DFT results

| crystal | space group | case | method | remark | result |
|---|---|---|---|---|---|
| Ga2Al3As5 | R3m | -4.5% biaxial strain in the (10-10) plane | GGA-PBE | - | reciprocal of the direction-averaged inverse hole effective mass 0.159 mₑ; energy relative to the unstrained structure 44.04 meV atom⁻¹; avg. in-plane stress (+ = tension) -6.880 GPa |
| ordered Sn₀.₂Si₀.₈C | #156 | - | GGA-PBE | - | reciprocal of the direction-averaged inverse hole effective mass 0.603 mₑ; G_Hill 149.6 GPa; VRH-averaged elastic modulus E 354.9 GPa; C11 406.7 GPa; C12 92.22 GPa |
| SrPbTi2O6 | Imm2 | on the lattice of BaSrTi2O6 | GGA-PBE | doubtful | reciprocal of the direction-averaged inverse hole effective mass 1.087 mₑ |
| Al₂GaLuS₆ | #146 | - | r²SCAN+rVV10 | - | reciprocal of the direction-averaged inverse hole effective mass 0.970 mₑ |
| SnLi₃C₂ | #44 | - | GGA-PBEsol | doubtful: the gap is so narrow that the bands may be inverted | reciprocal of the direction-averaged inverse hole effective mass 0.925 mₑ |
| ordered Mg₀.₅Zn₀.₅O | #6 | +2% biaxial strain in the (010) plane | GGA-PBE | - | reciprocal of the direction-averaged inverse hole effective mass 0.870 mₑ; energy relative to the unstrained structure 5.327 meV atom⁻¹; avg. in-plane stress (+ = tension) 3.689 GPa |
| Ge₂Y₂Te₅ | #164 | - | r²SCAN+rVV10 | - | reciprocal of the direction-averaged inverse hole effective mass 1.556 mₑ |
| monoclinic HfO₂ | - | - | GGA-PBEsol | - | reciprocal of the direction-averaged inverse hole effective mass 2.398 mₑ |